DFT results

The Si-Nb pair (Si$_{\mathrm{Zr}}$–Nb$_{\mathrm{Zr}}$) in monoclinic zirconium(IV) oxide (space group P2$_{1}$/c) (C1-symmetric defect with net charge 0) was studied in HSE06 at r2SCAN's lattice, where its ⟨d(Si–O)⟩ over 3 O neighbors of the defect Si equals 1.655 Å.